Calculated properties

Compound, Symmetry, experiment, Theory, Theoretical band gap [eV]
Sb₂Se₃, P2₁/c, "Sb2Se3 (orthorhombic, Pnma): band gap = 1.2 eV", HSE06, 1.46
Hf₂Mo₃C₄, C2/m, -, PBEsol, 0.00